Calculations on InGa₂B₂As₅ (R3m) with r²SCAN yield a minimum optical phonon frequency ω_min at the Γ point (imaginary modes negative) of 38.78 cm^-1.